Computed values

Task: estimate the r2SCAN result for AlIrNiTi [F-43m, #216].
Answer: mean atomic volume 13.5 Å³ per atom

Task: estimate the r2SCAN result for AlNi5Sc4 [P4/mmm, #123].
Answer: theoretical band gap E_g 0.00 eV

Task: estimate the r2SCAN result for AuLaPd2 [Pmma, #51].
Answer: N(E_F) 0.27 per eV per atom

Task: estimate the r2SCAN result for Ca2Ge [Fm-3m].
Answer: germanium 4s occupation number per atom 1.7, barycentre of the filled part of the Ge 4s band referenced to the valence band edge E_v -6.91 eV, germanium 4p occupation number per atom 4.6 and barycentre of the filled part of the Ge 4p band referenced to the valence band edge E_v -0.56 eV